Calculated properties

CoFe2Ga [#123], Sn incorporated on the Ga sublattice (SnGa), on 1 of 8 sublattice sites
functional: PET-OMat-S (machine-learned potential)
substitution energy: 0.90 eV